Calculated properties

Crystal & Symmetry & Case & Method & Result \\
\hline
wurtzite GaN & - & As-for-Ga substitution, uncharged & PBEsol & distance between As and its 3 nearest N neighbours 1.97 angstrom; stretching force constant between arsenic and each of its 3 nearest nitrogen atoms 7.5 eV/Å²; 4th shortest As–N interatomic distance 2.63 angstrom; spring constant along the line from arsenic to the 4th closest nitrogen atom 0.1 eV/Å² \\
BN & F-43m & As interstitial defect, q = +3 & PBEsol & distance between As and its 3 nearest N neighbours 1.78 angstrom; stretching force constant between arsenic and each of its 3 nearest nitrogen atoms 22.6 eV/Å²; 4th shortest As–N interatomic distance 1.87 angstrom; spring constant along the line from arsenic to the 4th closest nitrogen atom 11.8 eV/Å²; shortest As–B interatomic distance 2.00 angstrom; bond-stretching force constant k between As and its nearest B neighbor 11.6 eV/Å² \\
β-Si3N4 & P63/m & interstitial As, charge +2, 1 unpaired electron & PBEsol & distance between As and its 6 nearest N neighbours 2.47 angstrom \\